Relaxed structures from a DFT study of Be on Ga's site next to interstitial H in GaN (P63mc)

They can include metastable forms and reference structures, such as a clean host or a free molecule. Learned potentials proposed many of the starting structures, and made any amorphous part.

A periodic cell (BeGa77HN78), relaxed in HSE06:
157
Lattice="11.1469 -2.7582 5.178 -1.5924 -8.2745 10.356 6.3697 -5.5163 -10.356" pbc="T T T"
N 7.961 -6.424 -8.405
Ga 6.37 -7.349 -7.769
N 6.373 -7.351 -5.813
N 9.564 -7.353 -5.814
N 12.774 -7.347 -5.811
N 4.77 -4.601 -5.773
Ga 6.37 -9.193 -5.187
Ga 4.777 -6.445 -5.161
Ga 7.969 -6.446 -5.161
Ga 11.167 -6.436 -5.182
N 6.371 -9.193 -3.234
N 9.554 -9.195 -3.227
N 12.74 -9.193 -3.226
N 15.927 -9.182 -3.23
N 4.776 -6.441 -3.212
N 7.961 -6.442 -3.211
N 11.149 -6.437 -3.227
N 3.18 -3.675 -3.21
N 6.368 -3.678 -3.209
Ga 4.775 -10.104 -2.614
Ga 7.961 -10.113 -2.592
Ga 11.147 -10.112 -2.59
Ga 14.335 -10.111 -2.597
Ga 6.368 -7.362 -2.577
Ga 9.558 -7.358 -2.586
Ga 12.741 -7.353 -2.595
Ga 4.773 -4.599 -2.58
Ga 7.962 -4.601 -2.583
Ga 15.883 -7.379 -2.532
N 6.254 -12.806 -0.656
N 4.777 -10.246 -0.656
Be 4.776 -11.953 -0.645
N 7.957 -10.115 -0.64
N 11.143 -10.112 -0.636
N 14.333 -10.111 -0.64
N 3.194 -7.389 -0.63
N 6.357 -7.388 -0.626
N 9.552 -7.359 -0.633
N 12.74 -7.354 -0.637
N 4.768 -4.598 -0.628
N 7.954 -4.608 -0.631
N 11.146 -4.601 -0.637
N 3.159 -1.815 -0.626
Ga 7.889 -11.952 -0.014
Ga 11.125 -11.951 -0.002
Ga 14.323 -11.951 -0.009
Ga 3.22 -9.256 -0.016
Ga 6.332 -9.255 -0.013
Ga 9.545 -9.2 0
Ga 12.738 -9.195 -0.001
Ga 7.951 -6.454 0.001
Ga 4.773 -6.446 0.001
Ga 11.144 -6.44 0
Ga 14.323 -6.433 0.018
Ga 3.175 -3.665 0
Ga 6.364 -3.679 0.002
Ga 9.55 -3.685 -0.006
Ga 1.557 -0.859 -0.013
H 4.779 -11.951 1.177
N 14.326 -11.951 1.943
N 3.194 -9.202 1.949
N 9.553 -3.683 1.945
N 9.554 -14.709 1.957
N 7.95 -11.956 1.951
N 11.143 -11.952 1.951
N 6.361 -9.201 1.951
N 9.549 -9.197 1.955
N 12.739 -9.196 1.954
N 1.594 -6.438 1.951
N 4.777 -6.437 1.955
N 7.961 -6.437 1.955
N 11.146 -6.438 1.954
N 3.184 -3.676 1.953
N 6.37 -3.677 1.955
N 4.777 -11.952 2.185
Ga 6.411 -12.895 2.647
Ga 9.553 -12.868 2.584
Ga 12.737 -12.872 2.584
Ga 4.777 -10.065 2.647
Ga 7.957 -10.116 2.59
Ga 11.145 -10.114 2.588
Ga 14.329 -10.119 2.596
Ga 3.184 -7.358 2.582
Ga 6.371 -7.356 2.585
Ga 9.554 -7.357 2.589
Ga 12.736 -7.358 2.595
Ga 1.593 -4.597 2.584
Ga 4.778 -4.596 2.588
Ga 7.963 -4.596 2.59
Ga 11.146 -4.598 2.587
Ga 3.183 -1.839 2.585
Ga 6.371 -1.838 2.591
N 14.447 -15.564 4.521
N 9.558 -12.869 4.541
N 12.744 -12.874 4.536
N 1.596 -10.115 4.542
N 7.962 -10.113 4.546
N 11.149 -10.116 4.542
N 3.188 -7.355 4.538
N 9.558 -7.353 4.542
N 12.74 -7.363 4.546
N 6.378 -7.347 4.542
N 1.595 -4.595 4.537
N 4.786 -4.593 4.542
N 7.987 -4.57 4.544
N 11.149 -4.596 4.538
N 6.38 -12.876 4.584
N 4.78 -10.101 4.583
Ga 12.811 -14.711 5.161
Ga 4.778 -11.951 5.2
Ga 7.974 -11.95 5.194
Ga 11.157 -11.958 5.175
Ga 3.178 -9.187 5.195
Ga 6.38 -9.183 5.194
Ga 9.558 -9.193 5.176
Ga 12.749 -9.209 5.176
Ga 1.595 -6.434 5.169
Ga 4.78 -6.433 5.176
Ga 7.973 -6.417 5.173
Ga 11.15 -6.431 5.176
Ga 3.19 -3.677 5.175
Ga 6.383 -3.67 5.175
Ga 9.591 -3.617 5.161
N 12.751 -14.715 7.126
N 7.965 -11.953 7.143
N 11.152 -11.957 7.13
N 3.178 -9.191 7.143
N 6.371 -9.191 7.142
N 9.555 -9.194 7.13
N 1.594 -6.434 7.121
N 4.774 -6.436 7.131
N 7.962 -6.433 7.128
N 11.147 -6.43 7.131
Ga 0.008 -7.36 7.743
Ga 9.559 -12.874 7.767
Ga 12.746 -12.875 7.764
Ga 1.586 -10.11 7.779
Ga 4.774 -10.11 7.773
Ga 7.963 -10.112 7.77
Ga 11.149 -10.116 7.761
Ga 3.18 -7.351 7.774
Ga 9.555 -7.353 7.761
Ga 6.368 -7.35 7.767
N 4.766 -10.111 9.724
N 7.956 -10.116 9.72
N 11.148 -10.114 9.714
N 6.356 -7.352 9.719
N 9.551 -7.353 9.714
N 3.148 -7.346 9.726
Ga 11.146 -11.955 10.349
Ga 6.361 -9.192 10.35
Ga 9.552 -9.195 10.342
Ga 3.171 -9.187 10.358
N 11.146 -11.956 12.301
N 6.365 -9.193 12.3
N 9.553 -9.195 12.292
Ga 7.952 -10.119 12.92

A periodic cell (BeGa77HN78), relaxed in DD-r2SCAN (18.4% exact exchange):
157
Lattice="11.0986 -2.7462 5.1569 -1.5855 -8.2385 10.3138 6.342 -5.4924 -10.3138" pbc="T T T"
N 7.926 -6.396 -8.372
Ga 6.343 -7.317 -7.739
N 6.345 -7.318 -5.791
N 9.523 -7.32 -5.792
N 12.718 -7.314 -5.789
N 4.749 -4.581 -5.752
Ga 6.343 -9.153 -5.167
Ga 11.118 -6.407 -5.162
Ga 4.756 -6.416 -5.141
Ga 7.935 -6.417 -5.141
N 6.344 -9.153 -3.223
N 9.513 -9.154 -3.215
N 12.685 -9.153 -3.214
N 15.858 -9.142 -3.218
N 4.756 -6.412 -3.2
N 7.926 -6.414 -3.2
N 11.1 -6.409 -3.216
N 3.167 -3.658 -3.199
N 6.34 -3.662 -3.198
Ga 4.755 -10.059 -2.604
Ga 7.927 -10.069 -2.582
Ga 11.099 -10.068 -2.581
Ga 14.273 -10.067 -2.587
Ga 6.341 -7.33 -2.568
Ga 9.516 -7.326 -2.576
Ga 12.686 -7.321 -2.585
Ga 4.753 -4.579 -2.571
Ga 7.927 -4.58 -2.573
Ga 15.814 -7.347 -2.523
N 6.231 -12.752 -0.655
N 4.756 -10.197 -0.655
Be 4.756 -11.901 -0.64
N 7.923 -10.07 -0.639
N 11.095 -10.067 -0.635
N 14.271 -10.067 -0.639
N 3.18 -7.356 -0.629
N 6.33 -7.355 -0.625
N 9.511 -7.327 -0.632
N 12.685 -7.322 -0.636
N 4.748 -4.578 -0.627
N 7.919 -4.587 -0.63
N 11.098 -4.58 -0.636
N 3.146 -1.807 -0.625
Ga 7.856 -11.9 -0.014
Ga 11.077 -11.898 -0.003
Ga 14.261 -11.899 -0.01
Ga 3.206 -9.214 -0.016
Ga 6.305 -9.214 -0.013
Ga 9.504 -9.159 -0.001
Ga 12.683 -9.155 -0.002
Ga 4.753 -6.418 0
Ga 7.916 -6.425 0
Ga 11.096 -6.412 -0.001
Ga 14.261 -6.404 0.017
Ga 6.336 -3.663 0.001
Ga 9.508 -3.669 -0.007
Ga 3.161 -3.649 -0.001
Ga 1.551 -0.855 -0.014
H 4.758 -11.898 1.171
N 9.513 -14.645 1.948
N 7.916 -11.903 1.941
N 11.095 -11.9 1.941
N 14.264 -11.899 1.933
N 3.18 -9.161 1.939
N 6.334 -9.16 1.942
N 9.508 -9.157 1.945
N 12.684 -9.155 1.945
N 1.587 -6.409 1.942
N 4.756 -6.408 1.945
N 7.927 -6.409 1.946
N 11.098 -6.41 1.944
N 3.171 -3.66 1.944
N 6.342 -3.661 1.946
N 9.512 -3.667 1.935
N 4.757 -11.899 2.174
Ga 6.384 -12.839 2.635
Ga 9.512 -12.812 2.573
Ga 12.682 -12.816 2.573
Ga 7.923 -10.072 2.578
Ga 11.097 -10.07 2.577
Ga 14.267 -10.075 2.584
Ga 4.757 -10.02 2.635
Ga 3.171 -7.325 2.57
Ga 6.344 -7.323 2.573
Ga 9.512 -7.325 2.578
Ga 12.681 -7.326 2.583
Ga 1.586 -4.576 2.572
Ga 4.757 -4.576 2.576
Ga 7.929 -4.576 2.579
Ga 11.098 -4.578 2.575
Ga 3.17 -1.83 2.574
Ga 6.343 -1.829 2.58
N 14.381 -15.498 4.501
N 9.517 -12.813 4.521
N 12.688 -12.817 4.516
N 1.589 -10.071 4.522
N 7.928 -10.069 4.526
N 11.101 -10.072 4.522
N 3.174 -7.323 4.518
N 6.351 -7.315 4.522
N 9.516 -7.321 4.522
N 12.685 -7.331 4.527
N 1.589 -4.574 4.517
N 4.765 -4.572 4.522
N 7.952 -4.551 4.524
N 11.101 -4.576 4.518
N 6.352 -12.82 4.563
N 4.759 -10.056 4.563
Ga 12.754 -14.647 5.14
Ga 1.588 -6.405 5.147
Ga 9.549 -3.602 5.14
Ga 4.758 -11.899 5.177
Ga 7.939 -11.898 5.172
Ga 11.109 -11.905 5.153
Ga 9.517 -9.152 5.154
Ga 12.694 -9.169 5.154
Ga 3.165 -9.147 5.173
Ga 6.352 -9.143 5.172
Ga 4.76 -6.405 5.154
Ga 7.938 -6.389 5.151
Ga 11.102 -6.402 5.154
Ga 3.177 -3.66 5.153
Ga 6.355 -3.654 5.153
N 12.695 -14.651 7.096
N 7.93 -11.9 7.112
N 11.104 -11.904 7.099
N 3.165 -9.151 7.113
N 6.343 -9.151 7.111
N 9.514 -9.154 7.1
N 1.587 -6.405 7.09
N 4.753 -6.407 7.101
N 7.928 -6.405 7.097
N 11.099 -6.402 7.1
Ga 9.518 -12.818 7.735
Ga 12.691 -12.819 7.732
Ga 1.579 -10.065 7.746
Ga 4.753 -10.066 7.74
Ga 7.929 -10.068 7.738
Ga 11.1 -10.072 7.729
Ga 0.008 -7.328 7.71
Ga 3.166 -7.318 7.741
Ga 6.34 -7.317 7.734
Ga 9.514 -7.32 7.728
N 4.745 -10.067 9.683
N 7.922 -10.072 9.68
N 11.1 -10.07 9.673
N 3.136 -7.314 9.685
N 6.328 -7.319 9.678
N 9.51 -7.321 9.673
Ga 11.098 -11.902 10.306
Ga 6.334 -9.152 10.306
Ga 9.511 -9.154 10.299
Ga 3.158 -9.147 10.315
N 11.097 -11.904 12.249
N 6.337 -9.152 12.249
N 9.512 -9.154 12.24
Ga 7.917 -10.075 12.866

A periodic cell (BeGa77HN78), relaxed in r2SCAN:
157
Lattice="11.1433 -2.7573 5.1844 -1.5919 -8.2718 10.3687 6.3676 -5.5145 -10.3687" pbc="T T T"
N 7.958 -6.422 -8.418
Ga 6.368 -7.346 -7.779
N 6.371 -7.348 -5.823
N 9.561 -7.35 -5.824
N 12.77 -7.344 -5.82
N 4.768 -4.599 -5.783
Ga 6.368 -9.19 -5.193
Ga 4.775 -6.442 -5.167
Ga 7.967 -6.443 -5.167
Ga 11.163 -6.433 -5.189
N 6.369 -9.19 -3.241
N 9.551 -9.191 -3.233
N 12.736 -9.19 -3.232
N 15.922 -9.179 -3.237
N 4.775 -6.438 -3.218
N 7.958 -6.44 -3.218
N 11.145 -6.435 -3.234
N 3.18 -3.673 -3.217
N 6.366 -3.676 -3.216
Ga 4.774 -10.1 -2.617
Ga 7.959 -10.109 -2.595
Ga 11.144 -10.108 -2.594
Ga 14.33 -10.108 -2.6
Ga 6.366 -7.359 -2.581
Ga 9.555 -7.355 -2.589
Ga 12.737 -7.35 -2.598
Ga 4.772 -4.597 -2.584
Ga 7.959 -4.598 -2.586
Ga 15.877 -7.377 -2.536
N 6.253 -12.801 -0.658
N 4.776 -10.242 -0.658
Be 4.775 -11.949 -0.638
N 7.955 -10.111 -0.643
N 11.14 -10.108 -0.64
N 14.329 -10.107 -0.643
N 3.193 -7.386 -0.633
N 6.355 -7.385 -0.629
N 9.549 -7.356 -0.637
N 12.736 -7.351 -0.641
N 4.767 -4.596 -0.632
N 7.951 -4.606 -0.635
N 11.143 -4.599 -0.64
N 3.159 -1.814 -0.629
Ga 7.887 -11.948 -0.014
Ga 11.121 -11.947 -0.002
Ga 14.319 -11.947 -0.009
Ga 3.22 -9.252 -0.016
Ga 6.33 -9.251 -0.013
Ga 9.542 -9.196 0
Ga 12.734 -9.192 -0.001
Ga 7.948 -6.451 0.001
Ga 4.772 -6.443 0.001
Ga 11.141 -6.437 0
Ga 14.319 -6.43 0.018
Ga 3.174 -3.663 0
Ga 6.362 -3.677 0.002
Ga 9.547 -3.684 -0.006
Ga 1.557 -0.858 -0.013
H 4.777 -11.946 1.177
N 14.322 -11.947 1.943
N 3.193 -9.198 1.948
N 9.55 -3.682 1.945
N 9.551 -14.704 1.957
N 7.948 -11.951 1.95
N 11.14 -11.948 1.951
N 6.359 -9.197 1.951
N 9.546 -9.194 1.954
N 12.735 -9.192 1.954
N 1.593 -6.435 1.951
N 4.775 -6.434 1.955
N 7.959 -6.434 1.955
N 11.142 -6.436 1.953
N 3.183 -3.674 1.953
N 6.368 -3.675 1.955
N 4.776 -11.948 2.187
Ga 9.55 -12.864 2.588
Ga 12.733 -12.867 2.588
Ga 4.776 -10.06 2.65
Ga 7.954 -10.112 2.592
Ga 11.141 -10.11 2.591
Ga 14.325 -10.115 2.599
Ga 3.183 -7.355 2.585
Ga 6.369 -7.353 2.588
Ga 9.551 -7.354 2.592
Ga 12.732 -7.355 2.598
Ga 1.592 -4.594 2.587
Ga 4.776 -4.594 2.591
Ga 7.961 -4.594 2.594
Ga 11.143 -4.596 2.59
Ga 3.183 -1.838 2.588
Ga 6.369 -1.836 2.595
Ga 6.41 -12.891 2.65
N 14.442 -15.559 4.525
N 9.555 -12.865 4.544
N 12.74 -12.869 4.539
N 1.596 -10.111 4.545
N 7.96 -10.11 4.548
N 11.146 -10.112 4.545
N 3.187 -7.352 4.541
N 12.736 -7.36 4.55
N 6.376 -7.344 4.545
N 9.555 -7.35 4.545
N 1.595 -4.593 4.54
N 4.784 -4.591 4.545
N 7.985 -4.569 4.548
N 11.145 -4.594 4.541
N 6.378 -12.872 4.586
N 4.778 -10.097 4.586
Ga 12.806 -14.707 5.168
Ga 11.153 -11.953 5.181
Ga 4.777 -11.947 5.205
Ga 7.971 -11.946 5.2
Ga 3.177 -9.184 5.201
Ga 6.378 -9.179 5.2
Ga 9.555 -9.189 5.182
Ga 12.745 -9.206 5.182
Ga 1.594 -6.431 5.175
Ga 4.779 -6.431 5.182
Ga 7.971 -6.415 5.18
Ga 11.146 -6.428 5.183
Ga 3.189 -3.675 5.182
Ga 6.38 -3.669 5.181
Ga 9.587 -3.616 5.167
N 12.746 -14.71 7.132
N 11.149 -11.952 7.136
N 7.962 -11.948 7.149
N 3.177 -9.188 7.149
N 6.369 -9.188 7.148
N 9.552 -9.191 7.136
N 1.594 -6.431 7.127
N 4.772 -6.433 7.137
N 7.96 -6.431 7.134
N 11.144 -6.428 7.137
Ga 9.556 -12.869 7.777
Ga 12.742 -12.871 7.774
Ga 1.586 -10.106 7.789
Ga 4.772 -10.107 7.782
Ga 7.961 -10.108 7.78
Ga 11.145 -10.112 7.771
Ga 0.008 -7.357 7.753
Ga 3.179 -7.348 7.783
Ga 6.366 -7.347 7.776
Ga 9.552 -7.35 7.77
N 4.765 -10.108 9.733
N 7.954 -10.112 9.73
N 11.145 -10.111 9.724
N 9.548 -7.35 9.723
N 3.148 -7.344 9.736
N 6.354 -7.349 9.728
Ga 11.143 -11.95 10.362
Ga 3.17 -9.184 10.371
Ga 6.359 -9.189 10.362
Ga 9.55 -9.191 10.355
N 11.142 -11.952 12.313
N 6.363 -9.189 12.313
N 9.55 -9.191 12.303
Ga 7.949 -10.116 12.936
